Computed values

α-cristobalite SiO₂(101) surface with 4.9 single silanol groups per nm², band of the La-O stretch of OH bonded to La (one mode per cell) at the reacting site before the step La-O-H* + HfCl4 → La-O-HfCl3* + HCl (earlier: LaCp3 binds at O-H and loses Cp as CpH, then H2O replaces the grafted group's Cp with OH, releasing CpH (twice)), cell area 1.6 nm² by rev-vdW-DF2 (remark: other bonds also changed, which the equation doesn't show) => mean length of the stretching bonds 2.146 Å